Ti3Pt4Zn2 (C2/m) | DFT (r2SCAN) | average Ti Bader charge 1.60 e | average Pt Bader charge -1.31 e | average Zn Bader charge 0.22 e
YNi2Al (R-3m) | DFT (r2SCAN) | average Y Bader charge 1.66 e | average Ni Bader charge -1.59 e | average Al Bader charge 1.52 e
HfMn2 (P6_3/mmc) | DFT (r2SCAN) | average Hf Bader charge 1.14 e | average Mn Bader charge -0.57 e
C10H10ClN3O2S (Cc) | r2SCAN+rVV10 | average C Bader charge 0.13 e | average H Bader charge 0.15 e | average O Bader charge -1.39 e | average N Bader charge -1.03 e | average S Bader charge 3.27 e | average Cl Bader charge -0.14 e
K2TaPN4 (I-4) | DFT (r2SCAN) | average K Bader charge 0.82 e | average Ta Bader charge 2.52 e | average P Bader charge 3.62 e | average N Bader charge -1.95 e
BaCo(CO3)F2 (P6_3) | r2SCAN+U | average Ba Bader charge 1.73 e | average Co Bader charge 1.45 e | average C Bader charge 2.38 e | average O Bader charge -1.31 e | average F Bader charge -0.82 e
Cs2PdC2 (P-3m1) | DFT (r2SCAN) | average Cs Bader charge 0.76 e | average Pd Bader charge -0.26 e | average C Bader charge -0.64 e
RbP4N7 (Pnma) | DFT (r2SCAN) | average Rb Bader charge 0.86 e | average P Bader charge 3.65 e | average N Bader charge -2.21 e
Y2IrGa6 (C2/m) | DFT (r2SCAN) | average Y Bader charge 1.62 e | average Ir Bader charge -1.45 e | average Ga Bader charge -0.30 e
EuPd2 (Fd-3m) | DFT (r2SCAN) | average Eu Bader charge 1.26 e | average Pd Bader charge -0.63 e
YCu2In3 (P6/mmm) | DFT (r2SCAN) | average Y Bader charge 1.61 e | average Cu Bader charge -0.45 e | average In Bader charge -0.24 e
Mo2Mn4Al3C3 (C2/c) | DFT (r2SCAN) | average Mo Bader charge 0.63 e | average Mn Bader charge 0.36 e | average Al Bader charge 0.51 e | average C Bader charge -1.41 e
Li10N3At (P-6m2) | DFT (r2SCAN) | average Li Bader charge 0.86 e | average N Bader charge -2.51 e | average At Bader charge -1.03 e
ScRuAl (I4mm) | DFT (r2SCAN) | average Sc Bader charge 1.48 e | average Ru Bader charge -2.38 e | average Al Bader charge 0.91 e
SnVF4 (C2/c) | r2SCAN+U | average Sn Bader charge 1.66 e | average V Bader charge 1.62 e | average F Bader charge -0.82 e
SrHfRh2 (P4/mmm) | DFT (r2SCAN) | average Sr Bader charge 1.21 e | average Hf Bader charge 1.68 e | average Rh Bader charge -1.45 e
Ag2Mn2TaS6 (C2/m) | DFT (r2SCAN) | average Ag Bader charge 0.54 e | average Mn Bader charge 1.30 e | average Ta Bader charge 2.21 e | average S Bader charge -0.98 e
Rb2CuAuF6 (I4/mmm) | DFT (r2SCAN) | average Rb Bader charge 0.91 e | average Cu Bader charge 1.40 e | average Au Bader charge 1.12 e | average F Bader charge -0.72 e
LaRh3Si7 (R-3c) | DFT (r2SCAN) | average La Bader charge 1.55 e | average Rh Bader charge -1.07 e | average Si Bader charge 0.23 e
La3NBr6 (Pbca) | r2SCAN+rVV10 | average La Bader charge 1.97 e | average N Bader charge -1.67 e | average Br Bader charge -0.71 e
K2TlCuBr5 (Cmc2_1) | r2SCAN+U+rVV10 | average K Bader charge 0.84 e | average Tl Bader charge 0.83 e | average Cu Bader charge 0.54 e | average Br Bader charge -0.61 e
K2Cr3Cl2F6 (P21/c) | r2SCAN+U | average K Bader charge 0.89 e | average Cr Bader charge 1.56 e | average Cl Bader charge -0.82 e | average F Bader charge -0.80 e
C5H4Cl2Cu3N3 (P2_1/m) | r2SCAN+rVV10 | average Cu Bader charge 0.67 e | average C Bader charge 0.56 e | average N Bader charge -1.34 e | average H Bader charge 0.13 e | average Cl Bader charge -0.65 e
La3PTe2 (Immm) | r2SCAN+rVV10 | average La Bader charge 1.56 e | average P Bader charge -1.91 e | average Te Bader charge -1.38 e
Nb3Fe7CoAl (P3m1) | DFT (r2SCAN) | average Nb Bader charge 0.87 e | average Fe Bader charge -0.41 e | average Co Bader charge -0.71 e | average Al Bader charge 0.95 e
SrCaY2Se4 (P2/m) | r2SCAN+rVV10 | average Sr Bader charge 1.40 e | average Ca Bader charge 1.43 e | average Y Bader charge 1.76 e | average Se Bader charge -1.59 e
BaCaAg3 (Cmcm) | DFT (r2SCAN) | average Ba Bader charge 1.26 e | average Ca Bader charge 1.36 e | average Ag Bader charge -0.87 e
BaSr2TiO5 (Immm) | DFT (r2SCAN) | average Ba Bader charge 1.56 e | average Sr Bader charge 1.55 e | average Ti Bader charge 2.30 e | average O Bader charge -1.39 e
Cs2LiCl3 (C2/c) | r2SCAN+rVV10 | average Cs Bader charge 0.86 e | average Li Bader charge 0.90 e | average Cl Bader charge -0.87 e
Li8CeSe6 (R-3) | DFT (r2SCAN) | average Li Bader charge 0.89 e | average Ce Bader charge 1.87 e | average Se Bader charge -1.49 e
Sr2GaBi4 (I4/mmm) | r2SCAN+rVV10 | average Sr Bader charge 1.36 e | average Ga Bader charge -0.18 e | average Bi Bader charge -0.63 e
C13H7F6N5 (C2/c) | r2SCAN+rVV10 | average C Bader charge 0.59 e | average H Bader charge 0.13 e | average N Bader charge -0.90 e | average F Bader charge -0.68 e